Calculated properties

formula & case & functional & remark & ΔE‡ relative to the adsorbed reactants [eV] & transition state energy E$_{TS}$ referenced to the non-interacting reactants [eV] & overall activation energy (maximum energy increase from any state to any later state, including desorption) [eV] \\
\hline
α-cristobalite SiO$_{2}$(101) with a single-silanol surface concentration of 4.9 × 10¹⁴ cm⁻² & reaction O-SiH2(NHtBu)* + MeOH → O-SiH2(OMe)* + tBuNH2 (co-reactant's ligand exchange; following O-H* + SiH2(NHtBu)2 → O-SiH2(NHtBu)* + tBuNH2; the grafted Si is bonded to one O of the surface), periodic cell with a 1.63 nm² cross section & r²SCAN+rVV10 & this method missed its lab check on barriers; a higher saddle may lie on the way; the saddle covers only part of the step & 0.59 & -0.27 & 0.72 \\